DFT results

Formula	System	Functional	Remark	ΔE_B(O 1s, initial state) with respect to the pristine-film O average [eV]	Initial-state contribution to the O 1s binding energy shift, referenced to the same atom with no defect present [eV]
amorphous InGaZnO4	O atom (bonded to 2 In and 1 Ga; 3.49 Å from the defect) at an O vacancy holding one H (charge -1; as H on metal; the missing O was bonded to 3 In and 1 Ga; nearest metals In at 1.6 Å, In at 1.8 Å, In at 2.2 Å, Zn at 3.5 Å and Ga at 3.6 Å)	r²SCAN	not checked against measurements; a learned potential made the glass; metals trap two of the electrons, and in HSE06 such forms are almost never as stable as charge +1; without the cell's charged background, about 0.2 eV higher per unit of positive charge; with the core hole its sign may differ	-0.17	-0.02